Calculated properties

alpha-cristobalite SiO$_{2}$ (101) surface carrying 4.9 × 10¹⁴ single silanols/cm², band of the O-H stretch of weakly hydrogen-bonded OH bonded to Si (2 modes per cell) at the reacting site after the step Ta-O-H* + HfCl4 → Ta-O-HfCl3* + HCl (earlier: TaCl5 binds at O-H and loses Cl as HCl, then H2O replaces the grafted group's Cl with OH, releasing HCl (four times)), 1.6 nm² cell by r2SCAN+rVV10 (remark: such values missed their lab check in r2SCAN+rVV10; the product may have lower forms) => ω$_{harm}$ (intensity-weighted mean) 3718 cm^-1, harmonic wavenumber ν̃ of the deuterated analogue (D instead of H) 2707 cm^-1
beta-Si3N4 in P63/m, Ge on Si's site next to Si on N's site, charge +2, Cs symmetry, local vibrational mode: the highest of 3, mainly a stretch of N-Si by r²SCAN (remark: may lie within the host's longitudinal optical band) => ω$_{harm}$ 1139 cm^-1, harmonic frequency with the defect's ²⁸Si replaced by ³⁰Si 1134 cm^-1
AlN(10$\bar{1}$0) slab with a single H adsorbed on every top-layer N and a single OH on every top-layer Al, band of the bend of NH bonded to three Al (the lower in wavenumber of 2 such; one mode per cell) at the reacting site after the step O-H* + HfCl4 → O-HfCl3* + HCl, 0.9 nm² cell by PBEsol (remark: the product may have lower forms) => harmonic vibrational wavenumber ν̃ 926 cm^-1
HfO$_{2}$ (hafnium dioxide) in Pca2$_{1}$, #29, hydrogen–scandium complex (H$_\text{i}$–Sc$_\text{Hf}$), charge 0, C1 symmetry, local vibrational mode: the highest of 3, mainly a stretch of O-H by r²SCAN => ω$_{harm}$ 3621 cm^-1, ω$_{harm}$ (defect H → D) 2633 cm^-1, harmonic LVM frequency with one ¹⁶O located 0.97 Å from the defect H replaced by ¹⁸O 3610 cm^-1
pristine Mo(110), loss peak (mostly the symmetric stretch of H bonded to Mo and Si) in the infrared difference spectrum (after less before, reacting groups only, field normal to the surface, 20 cm-1 line width) of the step SiH2* → SiH* + H* (earlier: SiH4 dissociates at its bond to H, then the fragment gives H to the face), 1.1 nm² cell by r2SCAN+rVV10 (remark: such values missed their lab check in r2SCAN+rVV10; the product may have lower forms) => harmonic vibrational wavenumber ν̃ 1568 cm^-1
2×1-reconstructed (100) face of silicon with each row consisting of identically oriented OH–Si–Si–H dimers, band of the Hf-N stretch of N bonded to two C and Hf (3 modes per cell) at the reacting site after the step O-H* + Hf(NEtMe)4 → O-Hf(NEtMe)3* + HNEtMe, 1.2 nm² cell by r2SCAN+rVV10 (remark: the product may have lower forms) => ω$_{harm}$ (intensity-weighted mean) 558 cm^-1, harmonic wavenumber ν̃ of the deuterated analogue (D instead of H) 489 cm^-1
bare Ir(111), band of the C-C stretch of CH3 bonded to C (mixed with the bend of CH bonded to two C and Ru; one mode per cell) at the reacting site after the step Ru(EtCp)2 → C14H17Ru* + H* (Ru(EtCp)2 dissociates at a C-H bond of an ethyl's CH3), 1.0 nm² cell by rev-vdW-DF2 (remark: such values missed their lab check in r2SCAN+rVV10; the product may have lower forms) => harmonic vibrational wavenumber ν̃ 960 cm^-1
a-InGaZnO$_{4}$ terminated by OH at an areal density of 6.9 nm⁻², band of the symmetric C-H stretch of CH3 bonded to Si (the lower in wavenumber of 2 such; one mode per cell) at the reacting site after the step O-H* + O-SiMe2(NMe2)* → (O)2SiMe2* + HNMe2 (earlier: SiMe2(NMe2)2 binds at O-H and loses NMe2 as HNMe2), 1.2 nm² cell by r2SCAN+rVV10 (remark: such values missed their lab check in r2SCAN+rVV10; one small patch, and a learned potential made the glass; the product may have lower forms) => harmonic vibrational wavenumber ν̃ 2977 cm^-1, fundamental frequency in the Morse oscillator model 2849 cm^-1, harmonic wavenumber ν̃ of the deuterated analogue (D instead of H) 2138 cm^-1
Ru(0001) + 1/4 ML O (hcp hollows, 2×2), band of the symmetric Pt-C stretch of CH3 bonded to Pt (one mode per cell) at the reacting site after the step Pt(MeCp)Me3 → C9H15Pt* + H* (Pt(MeCp)Me3 dissociates at a C-H bond of the ring's methyl), 1.0 nm² cell by rev-vdW-DF2 (remark: such values missed their lab check in r2SCAN+rVV10; the product may have lower forms) => harmonic vibrational wavenumber ν̃ 547 cm^-1
hydroxylated α-Al2O3(0001), with 15.3 bridging OH per nm², gain peak (mostly the O-H stretch of hydrogen-bonded OH bonded to two Al and Hf; the higher in wavenumber of 2 such) in the infrared difference spectrum (after less before, reacting groups only, field normal to the surface, 20 cm-1 line width) of the step O-H* + HfBr4 → O-HfBr3* + HBr, 1.4 nm² cell by r2SCAN+rVV10 (remark: such values missed their lab check in r2SCAN+rVV10; the product may have lower forms) => harmonic vibrational wavenumber ν̃ 3389 cm^-1
C (carbon) in Fd$\bar{3}$m, #227, carbon–aluminum complex (C$_\text{i}$–Al$_\text{C}$), charge -2, Cs symmetry, local vibrational mode: the 2nd highest of 5 found about its light atoms by HSE06 at r2SCAN's lattice (remark: the defect has a further local mode, which wasn't calculated) => ω$_{harm}$ 1629 cm^-1
4H-carborundum, oxygen–nitrogen complex (OC–NC), 4H polytype, charge -1, C1 symmetry, local vibrational mode: the highest of 2, an asymmetric Si-O-Si stretch by PBEsol at r2SCAN's lattice => ω$_{harm}$ 988 cm^-1
bare β-Ga2O3(010), band of the symmetric Si-C stretch of CH3 bonded to Si (one mode per cell) at the reacting site after the step SiMe3(NMe2) → SiMe3* + NMe2*, 1.4 nm² cell by r2SCAN+rVV10 (remark: such values missed their lab check in r2SCAN+rVV10; the product may have lower forms) => harmonic vibrational wavenumber ν̃ 625 cm^-1, harmonic wavenumber ν̃ of the deuterated analogue (D instead of H) 556 cm^-1
hexagonal lanthanum(III) oxide, germanium–aluminum complex (GeLa–AlLa), charge -3, at a 4-fold site of O, C1 symmetry, local vibrational mode: the 2nd highest of 4, mainly a stretch of O-Al by r²SCAN (remark: its lab check passed, but had no case like this) => ω$_{harm}$ 681 cm^-1, harmonic LVM frequency with one ¹⁶O located 1.79 Å from the defect Al replaced by ¹⁸O 657 cm^-1